Calculated properties

We ran r2SCAN on a neutral N vacancy defect (VN) in Y6N5 [C2/m] (Wyck. 4h, x/a = 0, y/b = 0.17, z/c = 0.5, N-rich chemical potentials) and found that its unrelaxed E_form is 4.73 eV.

When the Heusler Ni2ZrIn(100) surface [Fm-3m] (top layer ZrIn, then 2 Ni) is calculated with r2SCAN, the E_vac − EF is 3.98 eV.

When the Zn-N pair (ZnGa–NO) in InGaZnO4 [P2/m] (ordered arrangement of the alloy atoms) is calculated with PBE0 (remark: the host may rearrange around N_O–Zn_Ga(+2); the host may rearrange around N_O(+3); N_O(+3) may not be converged), the pairing energy (isolated defects minus complex) for N_O^{•••} + Zn_Ga′ -> (N_O-Zn_Ga)^{••} is 1.78 eV.

We ran r2SCAN with HSE06 band edges on H at an interstitial site (H_i) in Mg2SiO4 [P-3m1] (in the growth limit that most favours this defect) and found that its ΔEf(q = +1) with the Fermi energy at the VBM is -1.75 eV and its ΔEf(q = -1) with the Fermi energy at the VBM is 7.73 eV.

We ran HSE06 on Zn on Se's site in Zn3BeSe4 [P-43m] and found that its transition level ε(1-/2-) measured from the VBM is 2.93 eV and its transition level ε(1-/2-) measured down from the CBM is 0.06 eV.

When Zn on Se's site in MgZn3Se4 [P-43m] is calculated with DD-RSH-CAM, the zero-phonon line for hole capture in charge state +1 is 2.10 eV, the lattice reorganization energy λ (h⁺ capture, initial q = +1) is 0.69 eV, the avg. phonon energy (h⁺ capture at q = +1) is 18 meV, the lower bound on the electron–phonon coupling strength (Huang–Rhys S) for hole capture at defect charge +1 is 38.4, the classical hole capture barrier (q = +1) is 0.71 eV and the photoluminescence peak energy for radiative recombination of a valence-band hole with the defect in charge state +1 is 1.41 eV.

When the PdSe2O5(110) surface [C2/c] (top layer SeO, then 2 O, from the bulk band edges) is calculated with HSE06, the ionisation energy is 6.20 eV.

We ran r2SCAN on the Ge5Se6(10-1) surface [C2/m] (top layer Ge5Se6, then Ge5Se6) and found that its surface energy is 0.14 J/m².

When a substitutional Sm impurity at the Sr site (SmSr) in SrB2O4 [Pbcn] (in the growth limit that most favours this defect) is calculated with r2SCAN with HSE06 band edges, the ΔEf(q = +1) with the Fermi energy at the VBM is -3.79 eV, the ΔEf(q = 0) with the Fermi energy at the VBM is 1.72 eV and the ΔEf(q = -1) with the Fermi energy at the VBM is 7.74 eV.

We ran r2SCAN on the (001) surface of La3AlCrS7 [P21] (ending in S over S and La) and found that its surface energy is 0.77 J/m².

We ran r2SCAN+rVV10 with HSE06 band edges on Ag vacancy in Ag2CdSiTe2Se2 [C2] (in the growth that favours it most) and found that its E_form (EF at midgap) is -0.03 eV.

We ran r2SCAN+rVV10 on the Sn2TeSe6(10-1) surface [C2/m] (top layer Se, then half a layer of Se, Te, half a layer of Se and Sn, from the bulk band edges) and found that its EA is 5.43 eV.